DFT results

| formula | space group | method | result |
|---|---|---|---|
| Cd[B(OH)4]2·2H2O | P2/c | r²SCAN+rVV10 | mean atoms-in-molecules (AIM) charge on Cd 1.43 e; mean atoms-in-molecules (AIM) charge on H 0.63 e; mean atoms-in-molecules (AIM) charge on B 2.44 e; mean atoms-in-molecules (AIM) charge on O -1.39 e |
| CoF3 (cobalt trifluoride) | P4/mbm | r²SCAN+U | mean atoms-in-molecules (AIM) charge on Co 2.05 e; mean atoms-in-molecules (AIM) charge on F -0.68 e |
| yttrium cobalt carbide (YCoC2) | Amm2 | r²SCAN | mean atoms-in-molecules (AIM) charge on Y 1.88 e; mean atoms-in-molecules (AIM) charge on Co 0.10 e; mean atoms-in-molecules (AIM) charge on C -0.99 e |
| intermetallic LaIr2Al10 | Cmcm | r²SCAN | mean atoms-in-molecules (AIM) charge on La 1.27 e; mean atoms-in-molecules (AIM) charge on Ir -5.37 e; mean atoms-in-molecules (AIM) charge on Al 0.95 e |